{"compound": "V_O complex with 2 N replacing 2 neighboring O, near the a-HfO2/a-In2O3 interface", "system": "1.3 Å into the a-In2O3 from interface 1", "method": "hybrid DFT (HSE06)", "remark": "one site in one model; the glass itself may hold the carrier; a nearby site is lower; a lower state of another sort isn't counted; this method missed its lab check", "trap energy ET − EV for the +4/+2 transition, with respect to the a-In2O3 valence band [eV]": 1.14}